Computed values

Formula, Space group, Case, Functional, Remark, Result, lab value
ZnSc2O4, Fd-3m, -, an optimally tuned hybrid (PBE-based), -, tuned fraction of short-range exact exchange 27.0 %; spread of the Wannier function used for tuning 1.09 Å², -
AgCuInGaTe4 (102) surface, I-4, -, r²SCAN, -, γ_surf 0.35 J m⁻², -
CaTi4O9, P4/n, -, HSE06, -, calculated Eg 4.20 eV, -
Bi4Te5S, R-3m, -, r²SCAN+rVV10, without LO-TO splitting, highest-frequency Γ mode without LO–TO splitting 211 cm⁻¹, -
Pt2CuBe, P4/mmm, -, r²SCAN, -, net magnetic moment μ 0.00 μB/atom, -
AuZnGa, F-43m, -, r²SCAN, -, elastic shear modulus 12 GPa; Young's modulus 34 GPa, -
Y4Ga3Ge, Pmm2, -, r²SCAN, -, elastic shear modulus 53 GPa; Young's modulus 129 GPa, -
AgCuHgSiTe4, I-4, -, r²SCAN, -, mass density 6.37 g/cm^3; formation energy ΔEcp relative to the most competing phases 2 meV/atom; cohesive energy of the solid 2.76 eV atom⁻¹, -
inverse spinel FeGa2O4, Imma, -, r²SCAN, -, formation energy per atom -1.84 eV atom⁻¹, -
Ca3ZnO4, P63mc, -, HSE06, -, calculated min. direct gap 3.87 eV, -
Lu3CuO6 (1-10) surface, P-1, -, r²SCAN+U, -, valence band maximum below the vacuum level 6.26 eV, -
Mg6Ag5Tl, P4/mmm, spin-orbit: if heavy, "the Boltzmann equation for a metal (r²SCAN, scaled by Ziman's formula, with PBEsol's spin-orbit correction)", -, "r2SCAN Ziman electron-phonon resistivity at 77 K, SOC-corrected where applicable 1.64 micro-ohm cm", -
CZTSe, I-42m, -, r²SCAN, -, mass density 5.63 g/cm^3; formation energy ΔEcp relative to the most competing phases 9 meV/atom; cohesive energy of the solid 3.30 eV atom⁻¹; DOS at the Fermi level 0.00 per eV per atom, "density 5.67 g/cm³ (stannite, 298 K)"
Ni2In3 (10-10) surface, P-3m1, NSP calculation, r²SCAN, -, γ_surf 1.19 J m⁻², -
CaPtZn2, Pnma, -, r²SCAN, -, compression modulus 86 GPa, -
Ca2LaRuO6 (001) surface, Pc, -, r²SCAN, may be polar, γ_surf 1.25 J m⁻², -